First-principles data

* ordered Nb$_{0.5}$Ta$_{0.5}$Mo$_{2}$ (No. 35): GGA-PBEsol Θ$_{D}$ (elastic) 399.0 K